Simulation summary

- α-Bi$_{2}$Pd, (1 1 0)-oriented surface, 8.2 Å film: PET-OMat-S (machine-learned potential) γ$_{surf}$ 0.58 J m-2
- SrSi$_{2}$ (space group No. 213), (0 0 1)-oriented surface, 8.1 Å film: LAK (remark: doubtful: it includes the strain energy of another functional's geometry) γ$_{surf}$ 0.90 J m-2
- scheelite-type YAsO$_{4}$, (0 0 1)-oriented surface, 11.1 Å film: LAK (remark: doubtful: it includes the strain energy of another functional's geometry) γ$_{surf}$ 0.95 J m-2
- ordered Cd$_{0.5}$Zn$_{0.5}$Te (space group No. 160), (11-20)-oriented surface, 8.9 Å film: MACE-MPA-0 (machine-learned potential) γ$_{surf}$ 0.15 J m-2
- Co$_{2}$NiSi$_{6}$ (space group No. 71), (1 0 0)-oriented surface, 7.6 Å film: DFT-PBEsol (remark: doubtful: it includes the strain energy of another functional's geometry) γ$_{surf}$ 1.98 J m-2
- Ni$_{2}$Cu$_{2}$Al$_{3}$ (space group No. 12), (0 0 1)-oriented surface, 11.7 Å film: EAM (force field) γ$_{surf}$ 1.71 J m-2
- WN (space group No. 186), (10-10)-oriented surface, 7.5 Å film: MACE-MPA-0 (machine-learned potential) γ$_{surf}$ 1.59 J m-2
- Sc$_{2}$Ni$_{2}$In (space group No. 127), (1 0 0)-oriented surface, 3.5 Å film: DFT-PBEsol γ$_{surf}$ 1.59 J m-2
- ZnO, (10-10)-oriented surface, 11.4 Å film: DFT-PBEsol γ$_{surf}$ 1.22 J m-2
- Ga$_{2}$AsBi (space group No. 160), (11-20)-oriented surface, 8.4 Å film: revPBE (remark: doubtful: it includes the strain energy of another functional's geometry) γ$_{surf}$ 0.20 J m-2
- InGaN2 (space group P3m1), (11-20) surface, 5.0 Å film: PET-MAD-S 1.6 (machine-learned potential) γ$_{surf}$ 1.53 J m-2
- Li2O (space group Fm-3m), (111) surface, 7.9 Å film: SevenNet-0 (machine-learned potential) γ$_{surf}$ 0.48 J m-2
- MoAlB MAB phase, (0 0 1)-oriented surface, 7.7 Å film: DFT-PBE (remark: doubtful: it includes the strain energy of another functional's geometry) γ$_{surf}$ 2.75 J m-2
- alpha-cristobalite GeO2 (space group P41212), (001) surface, 9.0 Å film: PBEsol+D3(BJ) (remark: doubtful: it includes the strain energy of another functional's geometry) γ$_{surf}$ 1.69 J m-2
- ordered In$_{0.6}$Ga$_{0.2}$Al$_{0.2}$P (space group No. 44), (0 1 0)-oriented surface, 4.0 Å film: DFT (r2SCAN) (remark: doubtful: it includes the strain energy of another functional's geometry) γ$_{surf}$ 0.65 J m-2
- CSi3 (space group R3m), (11-20) surface, 6.6 Å film: DFT (LDA) (remark: doubtful: it includes the strain energy of another functional's geometry) γ$_{surf}$ 1.24 J m-2
- trigonal BaSi2 (space group P-3m1), (11-20) surface, 12.2 Å film: PET-OMAD-S (machine-learned potential) γ$_{surf}$ 0.52 J m-2
- AgP$_{2}$ (space group No. 14), (1 0 0)-oriented surface, 11.3 Å film: PBE+D3 γ$_{surf}$ 0.65 J m-2
- galena (PbS), (0 0 1)-oriented surface, 6.0 Å film: WC (remark: doubtful: it includes the strain energy of another functional's geometry) γ$_{surf}$ 0.24 J m-2
- 6H-ZnS (space group No. 186), (10-10)-oriented surface, 10.8 Å film: MACE-MPA-0 (machine-learned potential) γ$_{surf}$ 0.77 J m-2
- rutile IrO$_{2}$, (1 1 0)-oriented surface, 12.6 Å film: DFT-PBEsol γ$_{surf}$ 1.71 J m-2
- CuZr2 (space group I4/mmm), (001) surface, 16.6 Å film: EAM (force field) γ$_{surf}$ 1.30 J m-2
- ordered CdS$_{0.5}$Se$_{0.5}$ (space group No. 166), (11-20)-oriented surface, 3.9 Å film: DFT-PBE γ$_{surf}$ 0.32 J m-2
- Cu$_{2}$As (space group No. 129), (0 0 1)-oriented surface, 11.9 Å film: DFT-PBE (remark: doubtful) γ$_{surf}$ 0.59 J m-2
- CuPt-ordered In$_{0.5}$Ga$_{0.5}$As, (11-20)-oriented surface, 6.2 Å film: DFT-PBE γ$_{surf}$ 0.50 J m-2
- B27 TiSi, (1 0 0)-oriented surface, 9.6 Å film: PET-OMAD-S (machine-learned potential) γ$_{surf}$ 2.49 J m-2
- MgAg2Al (space group Fm-3m), (110) surface, 6.9 Å film: rev-vdW-DF2 (remark: doubtful: it includes the strain energy of another functional's geometry) γ$_{surf}$ 0.99 J m-2
- NbW2 (space group Cmmm), (010) surface, 6.8 Å film: RPBE (remark: doubtful: it includes the strain energy of another functional's geometry) γ$_{surf}$ 2.84 J m-2
- ZnSb$_{2}$ (space group No. 205), (0 0 1)-oriented surface, 16.4 Å film: r2SCAN+D4 γ$_{surf}$ 0.29 J m-2
- Cu2O (space group Pn-3m), (111) surface, 9.8 Å film: DFT-PBEsol γ$_{surf}$ 0.92 J m-2
- ZnSiN$_{2}$ (space group No. 160), (11-20)-oriented surface, 6.2 Å film: PET-OMAD-S (machine-learned potential) γ$_{surf}$ 1.22 J m-2
- Pb4SnSe5 (space group R-3m), (010) surface, 8.6 Å film: DFT (LDA) γ$_{surf}$ 0.43 J m-2